First-principles data

r2SCAN predicts that tetragonal Ni2Cu7Be8Pb in P4/nmm, #129 has a volume of 10.8 Å³/atom.